- the reaction Ru(C2H5)Cp(CO)2* → RuCp(CO)2* + C2H5* on Ru(0001) precovered with 10.1 O per nm², 1.59 nm² cell: rev-vdW-DF2 length of the breaking Ru-C bond in the transition state 2.98 angstrom, TS imaginary mode frequency with a frozen slab (absolute value) 42 cm⁻¹, q$_{Bader}$(ads) at the TS 0.64 e, E$_{ZPE}$(TS) − E$_{ZPE}$(IS) -0.02 eV